Q: What does GGA-PBEsol give for Sn_{In} (site 2 of 4) in trigonal In4Ga3AlN8 (#156) (substituted fraction x = 1/12)?
A: The substitutional energy is 0.25 eV.

Q: What does PET-OMat-S (machine-learned potential) give for Zn_{Al} (site 1 of 3) in rhombohedral Al2O3 (#148) (substituted fraction x = 1/16)?
A: The substitutional energy is 5.55 eV.